formula & symmetry & system & theory & remark & result \\
\hline
GaZnMg(001) slab & #12 & thickness t = 14.8 Å & DFT-PBEsol & - & density of states within about 0.2 eV of the Fermi energy 0.306 states/eV per atom \\
BiSnIn(100) slab & #107 & thickness t = 3.6 Å & DFT-HSE06 & - & density of states within about 0.2 eV of the Fermi energy 0.464 states/eV per atom \\
SnAg3(0001) slab & #194 & thickness t = 9.5 Å & DFT-HSE06 & - & density of states within about 0.2 eV of the Fermi energy 0.219 states/eV per atom \\
Pd5Pt2Fe2 & #12 & - & DFT-HSE06 & - & density of states within about 0.2 eV of the Fermi energy 0.398 states/eV per atom; electron spin polarization in an energy window around E_F -45.39 %; largest on-site spin moment 3.721 μ_B \\
Au2In & I4/mcm & (101) surface, 9.1 Å film & DFT-r2SCAN & - & density of states within about 0.2 eV of the Fermi energy 0.329 states/eV per atom \\
uranium diarsenide (UAs2) & #129 & (100) face, thickness t = 7.8 Å & PBEsol+SOC & - & density of states within about 0.2 eV of the Fermi energy 1.876 states/eV per atom; largest on-site spin moment 1.150 μ_B; maximum absolute site-resolved orbital moment m_orb 1.565 μ_B \\
Mo6Ti(100) slab & #69 & thickness t = 7.8 Å & HSEsol & - & density of states within about 0.2 eV of the Fermi energy 0.714 states/eV per atom \\
Ti2TaGe2 & P4/mbm & (100) surface, 13.5 Å film & DFT-r2SCAN & - & density of states within about 0.2 eV of the Fermi energy 0.709 states/eV per atom \\
Ir2NbTiY(100) slab & #119 & thickness t = 8.6 Å & DFT-PBEsol & - & density of states within about 0.2 eV of the Fermi energy 1.009 states/eV per atom \\
Pd7BiTe2 & I4/mmm & - & DFT-PBEsol & - & density of states within about 0.2 eV of the Fermi energy 0.481 states/eV per atom \\
Cr6YGe6(10-11) slab & #191 & thickness t = 3.9 Å & DFT-r2SCAN & - & density of states within about 0.2 eV of the Fermi energy 0.490 states/eV per atom \\
Ni7Cu3 & C2/m & - & HSEsol & - & density of states within about 0.2 eV of the Fermi energy 0.277 states/eV per atom; electron spin polarization in an energy window around E_F -18.47 %; largest on-site spin moment 0.886 μ_B \\
Sc2Pd3Al & P-3m1 & (10-10) surface, 11.7 Å film & DFT-r2SCAN & - & density of states within about 0.2 eV of the Fermi energy 0.606 states/eV per atom \\
PdZrSc2(110) slab & #123 & thickness t = 9.3 Å & HISS & - & density of states within about 0.2 eV of the Fermi energy 0.698 states/eV per atom \\
Al4Ni3Pt(100) slab & #139 & thickness t = 8.2 Å & BEEF-vdW & - & density of states within about 0.2 eV of the Fermi energy 0.441 states/eV per atom \\
CuAuSi(110) slab & #216 & thickness t = 10.1 Å & DFT-HSE06 & doubtful & density of states within about 0.2 eV of the Fermi energy 0.327 states/eV per atom \\
NiRu2Mo & - & (100)-oriented film, ~8 Å slab cut parallel to {11-20} of the hexagonal parent structure, with Pt occupying the outermost Ni sites & optB88-vdW & - & density of states within about 0.2 eV of the Fermi energy 1.157 states/eV per atom \\
CoRuTa2Si2 & #166 & - & HISS+SOC & - & density of states within about 0.2 eV of the Fermi energy 0.735 states/eV per atom \\
Ni2Ta2GeSi(010) slab & #26 & thickness t = 7.1 Å & DFT-r2SCAN & - & density of states within about 0.2 eV of the Fermi energy 0.776 states/eV per atom \\
Ti4Ni2P3 & Amm2 & (010) surface, 10.7 Å film & DFT-PBEsol & - & density of states within about 0.2 eV of the Fermi energy 0.688 states/eV per atom \\
TiVAs & P4/nmm & - & MS0 & - & density of states within about 0.2 eV of the Fermi energy 0.683 states/eV per atom \\
PdAu2Sn4 & C2/m & (010) surface, 8.3 Å film & DFT-HSE06 & - & density of states within about 0.2 eV of the Fermi energy 0.417 states/eV per atom \\
GaPdMg(100) slab & #62 & thickness t = 11.6 Å & HSEsol & - & density of states within about 0.2 eV of the Fermi energy 0.340 states/eV per atom \\
ZnHf2C & #63 & - & DFT-r2SCAN & - & density of states within about 0.2 eV of the Fermi energy 0.373 states/eV per atom \\
GaCu2Ti3(101) slab & #123 & thickness t = 10.8 Å & vdW-DF3-opt1 & - & density of states within about 0.2 eV of the Fermi energy 1.331 states/eV per atom \\
Ga2AgRh2(100) slab & #127 & thickness t = 7.1 Å & r²SCAN+D3(BJ)-ATM & - & density of states within about 0.2 eV of the Fermi energy 0.493 states/eV per atom \\
Co5W(10-10) slab & #189 & thickness t = 11.3 Å & GAM & - & density of states within about 0.2 eV of the Fermi energy 1.244 states/eV per atom; electron spin polarization in an energy window around E_F -41.45 %; largest on-site spin moment 1.676 μ_B \\
CuAgCaSi2 & #119 & - & DFT-PBEsol & - & density of states within about 0.2 eV of the Fermi energy 0.286 states/eV per atom; Hill shear modulus 50.40 GPa; E_VRH 128.7 GPa; c11 162.3 GPa; c12 39.00 GPa; c13 72.10 GPa \\
GaZn2Rh & #194 & - & DFT-r2SCAN & - & density of states within about 0.2 eV of the Fermi energy 0.436 states/eV per atom \\
Mo5W4Nb(101) slab & #123 & thickness t = 9.3 Å & r²SCAN+SOC & - & density of states within about 0.2 eV of the Fermi energy 0.777 states/eV per atom \\
BiSn2Au3(010) slab & #11 & thickness t = 8.4 Å & DFT-r2SCAN & - & density of states within about 0.2 eV of the Fermi energy 0.398 states/eV per atom \\
Hf5Ga & Cmmm & (010) surface, 13.1 Å film & DFT-PBEsol & - & density of states within about 0.2 eV of the Fermi energy 1.447 states/eV per atom \\